Calculated properties

[r²SCAN] CN2Ta3 in C2/m, #12, +0.5% strain applied along the [100] axis: average DOS within approximately ±0.4 eV of the Fermi level = 0.340 states/eV per atom, strain energy Es = 0.291 meV/atom, σ (uniaxial, tension positive) = 1.951 GPa
[MACE-MPA-0 (machine-learned potential)] ZrPt3Si2Ge2 in Pm: cell volume per atom = 17 Å3/atom
[LAK] Mg2Ni in C2/m, #12, at p = 20 GPa (remark: doubtful: it includes the strain energy of another functional's geometry): ΔH relative to P6222 = 484.3 meV/atom
[HSE06@PBE] I2SSb2Se, nanosheet: EA = 4.1 eV